First-principles data

formula & symmetry & method & result \\
\hline
SrAg$_2$FeF$_8$ & P2/m, no. 10 & r2SCAN+U & elastic stiffness C44 7.2 GPa; elastic stiffness C55 23.3 GPa; elastic stiffness C66 23.5 GPa; elastic stiffness C15 -12.2 GPa; elastic stiffness C25 -2.9 GPa; elastic stiffness C35 -5.4 GPa \\
PrAlSi$_2$ & P$\bar{3}$m1, no. 164 & r²SCAN & ε$_2$^inter(3 eV) 16; ε$_2$^inter(5 eV) 11 \\